Calculated properties

YNiPb (Pnma) / r²SCAN / density of states at the Fermi level with spin-orbit coupling: 0.50 per eV per atom
orthorhombic CaAgAuAl2 (Imm2) / r²SCAN / density of states at the Fermi level with spin-orbit coupling: 0.45 per eV per atom
monoclinic Sr3Ce2UAs6 (C2/m) / r2SCAN+rVV10 / density of states at the Fermi level with spin-orbit coupling: 0.90 per eV per atom
orthorhombic Pd3Sn2Sb (Cmcm) / r²SCAN / density of states at the Fermi level with spin-orbit coupling: 0.47 per eV per atom
monoclinic La3Au4Sn2 (C2/m) / r²SCAN / density of states at the Fermi level with spin-orbit coupling: 0.28 per eV per atom
rhombohedral La6RuRhIr2 (R3) / r²SCAN / density of states at the Fermi level with spin-orbit coupling: 0.50 per eV per atom / cohesive energy per atom with spin-orbit coupling (SOC): 5.30 eV/atom
trigonal Hf8C3P2N3 (P-3m1) / r²SCAN / density of states at the Fermi level with spin-orbit coupling: 0.19 per eV per atom / cohesive energy per atom with spin-orbit coupling (SOC): 7.19 eV/atom
rhombohedral TiTa3Cr8 (R3m) / r²SCAN / density of states at the Fermi level with spin-orbit coupling: 0.66 per eV per atom / cohesive energy per atom with spin-orbit coupling (SOC): 4.54 eV/atom
HI2 (C2/m) / r2SCAN+rVV10 / density of states at the Fermi level with spin-orbit coupling: 0.17 per eV per atom
tetragonal Sr2YRh4Sb3 (P-4m2) / r²SCAN / density of states at the Fermi level with spin-orbit coupling: 0.48 per eV per atom
orthorhombic Nb3Ir5 (Cmmm) / r²SCAN / density of states at the Fermi level with spin-orbit coupling: 0.63 per eV per atom / cohesive energy per atom with spin-orbit coupling (SOC): 6.95 eV/atom
rhombohedral Sc4NiPt2Zn (R-3m) / r²SCAN / density of states at the Fermi level with spin-orbit coupling: 0.64 per eV per atom / cohesive energy per atom with spin-orbit coupling (SOC): 4.94 eV/atom